MgBeZn2Se4 (R3m); LMBJ; average electron effective mass: 0.22 m₀
BaSrMgSb2 (Cmc21); HSE06; average electron effective mass: 0.29 m₀